Simulation summary

We ran r2SCAN meta-GGA on H_i in a-In-Ga-Zn-O (In:Ga:Zn = 4:1:1) (mean over samples) (remark: a learned potential made the glass; not checked against measurements; the RPA puts such levels lower in energy; some of its traps are shallow in r2SCAN, and may ionise in a larger cell) and found that its trap depth below E$_{C}$ of the (+1/-1) level, with the energetically preferred site taken for each charge is -0.97 eV.